DFT results

BC4LiN4 (space group P-43m), neutral vacant carbon site (VC), at the C-rich extreme by DFT (r2SCAN) -> net magnetic moment change Δμ 0.0 μB